indium(III) telluride in R-3c; HSE06 (remark: doubtful: it includes the strain energy of another functional's geometry); enthalpy of formation: -0.31 eV per atom [experiment: In2Te3 (F-43m): formation enthalpy -47 kcal/mol (298 K)]
AlGa2In2P3S3 in Pmm2; r2SCAN; enthalpy of formation: -0.64 eV per atom
Sc8As4S3 in C2/m; HSE06 (remark: doubtful: it includes the strain energy of another functional's geometry); enthalpy of formation: -1.67 eV per atom
Br2Cl2CsH2Rb in C2; vdW-DF-cx; enthalpy of formation: -1.50 eV per atom